DFT results

- monoclinic HfO₂(1̄11) hydroxylated to 2.3 bridged and 2.3 terminal OH groups/nm², surface Hf atom (bonded to 6 O, and to Br of the adsorbate; 1.9 Å below the adsorbate-free surface's top heavy atom) beside the adsorbed product of the step O-HfBr3* + H2O → O-HfBr2(OH)* + HBr (earlier: HfBr4 binds at O-H and loses Br as HBr), coverage 0.76 per nm²: r2SCAN ΔSCF on r2SCAN+rVV10 geometries (remark: its lab check passed, but had no case like this; the product may have lower forms; less sure for a transition metal in a compound) Hf 4f7/2 BE shift from the substrate signal 0.15 eV, initial-state contribution to the Hf 4f7/2 core-level shift relative to the substrate peak 0.15 eV, core-hole screening contribution to the Hf 4f7/2 BE shift relative to the substrate signal 0.00 eV
- silanol-terminated SiO₂ (α-cristobalite, (101) face) with 4.9 single ≡Si–OH sites per nm², Hf atom (in CH3Cl2HfO; bonded to O and 2 Cl, and to 2 O of the surface) of the adsorbed product of the step O-HfCl3* + MeOH → O-HfCl2(OMe)* + HCl (earlier: HfCl4 binds at O-H and loses Cl as HCl), coverage 0.61 per nm²: HSE06 ΔSCF on r2SCAN+rVV10 geometries (remark: not checked against measurements; the product may have lower forms; less sure for a transition metal in a compound) Hf 4f7/2 binding energy shift relative to Hf bonded to 4 Cl in gas-phase HfCl₄ -1.43 eV